First-principles data

Task: estimate the DFT (PBEsol) result for zinc-blende GaN [F-43m] (+2% biaxial strain in the (110) plane).
Answer: electron effective mass 0.14 mₑ
In the lab, unstrained GaN (zincblende, F-43m) shows an electron mass of 0.15 m_e.

Task: estimate the rev-vdW-DF2 result for monoclinic Bi<sub>3</sub>SbTe<sub>6</sub> [Pm, #6] (+2.4% strain along the [100] axis, no transverse cell relaxation).
Answer: strain energy 4.049 meV/atom and uniaxial stress (tension positive) 1.549 GPa

Q: What does PET-OMAD-S (machine-learned potential) give for monoclinic HfTa<sub>3</sub>Si<sub>4</sub> [Pm, #6] (remark: without LO-TO splitting)?
A: The highest Γ-point phonon frequency is 430 cm^-1.

Q: What does PET-OMat-S (machine-learned potential) give for rhombohedral In<sub>2</sub>GaAlAs<sub>4</sub> [R3m, #160]?
A: The average volume per atom is 27 Å^3/atom.

Task: estimate the r2SCAN+D3(BJ) result for tetragonal Sn<sub>5</sub>MgO<sub>6</sub> [P4mm, #99] (+1.6% (001) biaxial strain, out-of-plane dimension fixed).
Answer: average nearest-neighbor distance 2.172 Å, minimum distance from O to its nearest neighbors 1.981 Å and distance from oxygen to the furthest atom in its first coordination sphere 2.261 Å

Task: estimate the DFT (PBEsol) result for TaCo2Al [P4/mmm].
Answer: calculated density 10.57 g cm⁻³, average nearest-neighbor distance 2.552 Å, unit-cell edge length a 4.161 Å, c-axis lattice parameter 2.955 Å and average of the 8 shortest interatomic distances from the Ta site 2.552 Å

Q: What does MACE-MPA-0 (machine-learned potential) give for layered perovskite Sr<sub>2</sub>RuO<sub>4</sub> (-2.25% (001) biaxial strain, out-of-plane dimension fixed)?
A: The strain energy is 13.77 meV/atom and the mean in-plane stress (negative in compression) is -7.662 GPa.

Task: estimate the MACE-MPA-0 (machine-learned potential) result for tetragonal LuCo<sub>2</sub>GeSi [I4mm, #107].
Answer: minimum optical phonon frequency ω<sub>min</sub> at the Γ point (imaginary modes negative) 96.52 cm^-1